rev-vdW-DF2//r²SCAN+rVV10 predicts that the reaction [C2H3O2]* + Ru(EtCp)(dmpd) → dmpd* + [C2H3O2]Ru(EtCp)* (Ru(EtCp)(dmpd) = (2,4-dimethylpentadienyl)(ethylcyclopentadienyl)ruthenium) at a full inhibitor layer of acetic acid (bound by AcOH → C2H3O2* + ½ H2; 6.7 per nm²) on clean Cu(111) surface (1.48 nm² of surface per supercell) (remark: not checked against measurements; a surface atom is drawn up, over an unknown barrier; from a constrained structure, not a true saddle) has a transition-state energy referenced to the reactants at infinite separation of 4.03 eV and an E_a from the adsorbed state of 4.41 eV.
HSE06-D3(BJ)//r²SCAN+rVV10 predicts that the reaction [C6H5O]* + Ru(tmm)(CO)3 → [C6H5O]Ru(tmm)(CO)2* + CO (Ru(tmm)(CO)3 = tricarbonyl(trimethylenemethane)ruthenium) at a full inhibitor layer of phenol (bound by phenol + OH* → C6H5O* + H2O; 4.1 per nm²) on amorphous SiO2 with 4.1 OH per nm² (1.45 nm² cell) (remark: not checked against measurements; from a constrained structure, not a true saddle; one patch of a glass that a learned potential made; the slab has a lower form) has a transition-state energy referenced to the reactants at infinite separation of 4.27 eV and an E_a from the adsorbed state of 4.81 eV.
r²SCAN+rVV10 predicts that the reaction Ru(tmm)(CO)3 → Ru(tmm)(CO)2* + CO* (Ru(tmm)(CO)3 = tricarbonyl(trimethylenemethane)ruthenium) at a full inhibitor layer of diethyl disulfide (bound by Et2S2 → 2 C2H5S*; 2.5 per nm²) on bare Ru(0001) (1.57 nm² cell) (remark: not checked against measurements; from a constrained structure, not a true saddle; the inhibitors move aside, over an unknown barrier; the top may be a constrained point on the way into the layer) has a transition-state energy referenced to the reactants at infinite separation of 0.42 eV and a change in transition-state energy due to the inhibitor (inhibited − uninhibited, most favorable site on each) of 4.36 eV.
rev-vdW-DF2//r²SCAN+rVV10 gives the reaction Hf(NEtMe)4 → HfC12H32N4(H)* (in which the surface's O-H bond parts, with what it took from the surface in brackets; Hf(NEtMe)4 = tetrakis(ethylmethylamido)hafnium) at a full inhibitor layer of bis(dimethylamino)dimethylsilane (bound by SiMe2(NMe2)2 + H* → SiC4H12N* + C2H7N; 1.7 per nm²) on amorphous HfO2 with 6.7 OH per nm² (1.19 nm² cell) (remark: not checked against measurements; one patch of a glass that a learned potential made) a transition-state energy referenced to the reactants at infinite separation of -0.22 eV and a change in transition-state energy due to the inhibitor (inhibited − uninhibited, most favorable site on each) of 1.01 eV.